crystal  space group  case  functional  remark  result
(100)-oriented MnCoZn2 surface  I4/mmm  3.6 Å thick layer  SOGGA  -  DOS near E_F (about ±0.2 eV) 0.799 states/eV per atom; spin polarization ratio near the Fermi energy -28.12 %; maximum spin magnetic moment on a single atom 3.680 Bohr magnetons
Ge7S2SeTe4  Cm  neutral vacant sulfur site (site 1 of 2), 42-atom simulation cell  DFT (PBEsol)  -  mean radial displacement of the defect's first coordination shell (positive outward) -0.095 Å; maximum host-atom displacement Δr_max 0.334 Å
HfSn2S2Se4  -  neutral vacant sulfur site in a sheet, 27-atom simulation cell  HSE06 hybrid DFT  doubtful  IP 6.2 eV
GaScAlN2P  Cm  -  revM06  -  calculated bandgap energy 3.3 eV
beta-Pu2O3  -  neutral hydrogen interstitial, 30-atom simulation cell  DFT (PBEsol)  -  maximum host-atom displacement Δr_max 0.122 Å
Zn13Fe2S6Se9  P1  far pair  HSE06 hybrid DFT  -  calculated maximum bandgap in the neighbourhood of the Fermi energy 2.479 eV; calculated HOMO-LUMO energy gap ΔE_HL 2.479 eV; M_tot per cell 8 Bohr magnetons; maximum spin magnetic moment on a single atom 3.560 Bohr magnetons
CaBi2ZrO6  R3  -  SOGGA  -  calculated maximum bandgap in the neighbourhood of the Fermi energy 3.143 eV; calculated HOMO-LUMO energy gap ΔE_HL 3.143 eV
InNbO4  P2/c  -  r2SCAN meta-GGA  -  calculated lowest direct bandgap 3.863 eV
half-Heusler ZrIrAs  -  -  r2SCAN meta-GGA  -  V/N 19 Å³/atom
ordered Cd0.625Hg0.375S  P3m1  tellurium substituting for sulfur (site 3 of 8), substitution level 1/24  r2SCAN meta-GGA  doubtful  calculated maximum bandgap in the neighbourhood of the Fermi energy 0.464 eV
PtV2Te6  -  antimony substituting for tellurium (next to 1 Pt and 2 V) in a sheet, substitution level 1/18  TM  -  DOS near E_F (about ±0.4 eV) 0.508 states/eV per atom; spin polarization ratio near the Fermi energy 37.04 %; maximum spin magnetic moment on a single atom 1.671 Bohr magnetons
(100)-oriented In4AlP4As surface  I-4m2  8.3 Å thick layer  HSE03  doubtful: it includes the strain energy of another functional's geometry  surface energy per unit area 0.7 J m⁻²
Pt3Pd2Zn4  P-3m1  -  vdW-DF3-opt2  doubtful: it includes the strain energy of another functional's geometry  formation energy from the elements -0.5 eV per atom
Cu7IrAl8O16  C2/m  middle pair  Hartree-Fock  doubtful: it includes the strain energy of another functional's geometry  defect pairing energy (negative when pairing is favourable) -0.640 eV
ScNiCu  I4mm  (110) surface, 11.3 Å film  r2SCAN meta-GGA  -  calculated bandgap energy 0.0 eV
Bi3SbS2Te4  P1  neutral hydrogen interstitial, 30-atom simulation cell  HSE06+D3(BJ)  doubtful: the k-mesh, or the interpolation on it, may be too coarse  calculated maximum bandgap in the neighbourhood of the Fermi energy 0.593 eV